{"formula": "F4 O1 Pb3", "sg": "Imm2, no. 44", "xc": "r²SCAN", "magnetization M [μB per atom]": 0.0}
{"formula": "H6 Na1 Ru1 Y1", "sg": "F-43m, no. 216", "xc": "r²SCAN", "magnetization M [μB per atom]": 0.0}
{"formula": "Ca1 Hg2 Sr2", "sg": "I4/mmm, no. 139", "xc": "GGA-PBEsol", "magnetization M [μB per atom]": 0.0}
{"formula": "In1 Pb2 Yb2", "sg": "P4/mbm, no. 127", "xc": "r²SCAN", "magnetization M [μB per atom]": 0.0}
{"formula": "As2 Ca1 Pd2", "sg": "P4/mmm, no. 123", "xc": "r²SCAN", "magnetization M [μB per atom]": 0.0}
{"formula": "B1 Ba1 Ir2 P1", "sg": "P4/mmm, no. 123", "xc": "r²SCAN", "magnetization M [μB per atom]": 0.0}
{"formula": "Sb1 Sr2", "sg": "I4/mmm, no. 139", "xc": "GGA-PBEsol", "magnetization M [μB per atom]": 0.0}
{"formula": "Cs1 S1 Se1", "sg": "C2/c, no. 15", "xc": "r2SCAN+rVV10", "magnetization M [μB per atom]": 0.0}
{"formula": "Hg1 P14 Pb1", "sg": "Pnma, no. 62", "xc": "r²SCAN", "magnetization M [μB per atom]": 0.0}
{"formula": "Mg1 Pb1 Pd2", "sg": "Fm-3m, no. 225", "xc": "GGA-PBEsol", "magnetization M [μB per atom]": 0.0}
{"formula": "AgSrN", "sg": "P42/mmc", "xc": "GGA-PBE", "magnetization M [μB per atom]": 0.0}
{"formula": "SrMgBeSb2", "sg": "P3m1", "xc": "r²SCAN", "magnetization M [μB per atom]": 0.0}
{"formula": "Al3 Sc1", "sg": "I4/mmm, no. 139", "xc": "r²SCAN", "magnetization M [μB per atom]": 0.0}
{"formula": "Ba2IrNbO6", "sg": "P4/mmm", "xc": "r²SCAN", "magnetization M [μB per atom]": 0.0}
{"formula": "Cu2 I6 Zn1", "sg": "P2, no. 3", "xc": "r2SCAN+rVV10", "magnetization M [μB per atom]": 0.0}
{"formula": "Cu1 Hf1 Si2", "sg": "P4/nmm, no. 129", "xc": "r²SCAN", "magnetization M [μB per atom]": 0.0}
{"formula": "Fe1 La2 N3", "sg": "Immm, no. 71", "xc": "r²SCAN", "magnetization M [μB per atom]": 0.0}
{"formula": "As1 Br1 Ra2", "sg": "R-3m, no. 166", "xc": "r2SCAN+rVV10", "magnetization M [μB per atom]": 0.0}
{"formula": "In10 Pb3 Te3", "sg": "P4/mmm, no. 123", "xc": "r2SCAN+rVV10", "magnetization M [μB per atom]": 0.0}
{"formula": "Ag1 Y2", "sg": "I4/mmm, no. 139", "xc": "r²SCAN", "magnetization M [μB per atom]": 0.0}
{"formula": "Al4 Ba1 S7", "sg": "P6_3mc, no. 186", "xc": "r²SCAN", "magnetization M [μB per atom]": 0.0}
{"formula": "Ga1 K2 Nb1 O5", "sg": "P6_3/mmc, no. 194", "xc": "r²SCAN", "magnetization M [μB per atom]": 0.0}
{"formula": "CaPdH", "sg": "P213", "xc": "GGA-PBEsol", "magnetization M [μB per atom]": 0.0}
{"formula": "Cs2HgI2F2", "sg": "I4/mmm", "xc": "r2SCAN+rVV10", "magnetization M [μB per atom]": 0.0}
{"formula": "Mg2 Sc1 Zr2", "sg": "I4/mmm, no. 139", "xc": "r²SCAN", "magnetization M [μB per atom]": 0.0}
{"formula": "Li2 S2 Y1", "sg": "P-3m1, no. 164", "xc": "r2SCAN+rVV10", "magnetization M [μB per atom]": 0.0}
{"formula": "Tc1 Ti4", "sg": "Cmcm, no. 63", "xc": "r²SCAN", "magnetization M [μB per atom]": 0.0}
{"formula": "As2 La1 Li2", "sg": "P-3m1, no. 164", "xc": "r²SCAN", "magnetization M [μB per atom]": 0.0}
{"formula": "Ac2 As1 Te1", "sg": "P6_3/mmc, no. 194", "xc": "GGA-PBEsol", "magnetization M [μB per atom]": 0.0}
{"formula": "ZnHfF6", "sg": "P312", "xc": "r²SCAN", "magnetization M [μB per atom]": 0.0}
{"formula": "Cu1 Se7 Sn1 Tb3", "sg": "P6_3, no. 173", "xc": "r²SCAN", "remark": "4f moments left out", "magnetization M [μB per atom]": 0.0}
{"formula": "As1 Mo1 Te2", "sg": "P-3m1, no. 164", "xc": "rev-vdW-DF2", "magnetization M [μB per atom]": 0.0}